Computed values

B2GP-PLYP-D3(BJ)//ωB97X-D3(BJ) run on dissociation of an isolated SiOI₂ molecule into SiOI and I⁻ upon capture of a free electron (remark: not checked against measurements) finished: thermochemical threshold energy at 0 K = -0.21 eV
PBE0-D3(BJ)//ωB97X-D3(BJ) run on gas-phase ion-pair dissociation e⁻ + IrOF₄ → IrF₄⁻ + O⁺ + e⁻ (remark: not checked against measurements) finished: thermochemical threshold energy at 0 K = 12.36 eV
B2GP-PLYP-D3(BJ)//ωB97X-D3(BJ) run on gas-phase ionizing electron–BCl₂(NSi₂H₆) collision yielding BCl₂ + NSi₂H₆⁺ + 2e (fragment ion rearranged) (remark: not checked against measurements) finished: thermochemical threshold energy at 0 K = 11.55 eV
B2GP-PLYP-D3(BJ)//ωB97X-D3(BJ) run on the gas-phase dissociative electron attachment e⁻ + ScCl3(AsH3) → ScCl3⁻ + AsH3 (remark: not checked against measurements) finished: thermochemical threshold energy at 0 K = -0.85 eV
ωB97M-V//ωB97X-D3(BJ) run on the gas-phase dissociative electron attachment e⁻ + SbH2Me → SbHMe + H⁻ (remark: not checked against measurements) finished: thermochemical threshold energy at 0 K = 2.02 eV
CCSD(T)//ωB97X-D3(BJ) run on the gas-phase dissociative ionization e⁻ + BiH3 → BiH2 + H⁺ + 2 e⁻ (remark: not checked against measurements) finished: thermochemical threshold energy at 0 K = 16.05 eV
PBE0-D3(BJ)//ωB97X-D3(BJ) run on gas-phase ion-pair formation e⁻ + NsBu2 → CH3CHNCH(CH3)CH2CH3⁺ + C2H5⁻ + e⁻, parent molecule: di-sec-butylaminyl radical (remark: not checked against measurements) finished: thermochemical threshold energy at 0 K = 9.42 eV
ωB97M-V//ωB97X-D3(BJ) run on gas-phase ionizing electron–RuO₂H₂ collision yielding O + Ru(O)H₂⁺ + 2e with the ion in a rearranged structure (remark: not checked against measurements; unsure, as CCSD(T) disagrees) finished: thermochemical threshold energy at 0 K = 12.93 eV
PBE0-D3(BJ)//ωB97X-D3(BJ) run on the gas-phase dissociative ionization e⁻ + PH(OMe) → PH⁺ + OCH3 + 2 e⁻ (remark: not checked against measurements) finished: thermochemical threshold energy at 0 K = 13.45 eV
r2SCAN-D4//ωB97X-D3(BJ) run on the gas-phase dissociative electron attachment e⁻ + ZnEt(OSiMe3) → Zn(OSiMe3)⁻ + C2H5 (remark: not checked against measurements) finished: thermochemical threshold energy at 0 K = 0.91 eV
PBE0-D3(BJ)//ωB97X-D3(BJ) run on gas-phase dissociative ionization e⁻ + BH(NHMe)2 → BH(NHMe) + NHMe⁺ (rearranged) + 2 e⁻ (remark: not checked against measurements) finished: thermochemical threshold energy at 0 K = 11.18 eV
PBE0-D3(BJ)//ωB97X-D3(BJ) run on gas-phase dissociative ionization e⁻ + Zr(OiPr)2 → Zr(OiPr)⁺ + OiPr + 2 e⁻ (remark: not checked against measurements; a ground state's spin is unsure) finished: thermochemical threshold energy at 0 K = 10.61 eV